compound; symmetry; case; functional; remark; threshold displacement energy (for any lasting damage) [eV]; threshold displacement energy (for a Frenkel pair, not necessarily of the struck atom) [eV]
SiGe; F-43m, no. 216; primary knock-on germanium atom, 144-atom simulation box at 0 K, 4 bonded Si neighbours, knock-on along [0.32 -0.48 1] at 26° to the direction towards one of them, Si atom 2.2 Å forward along the recoil axis and 1.1 Å off it; r2SCAN molecular dynamics; not checked against measurements; 16.4; 16.4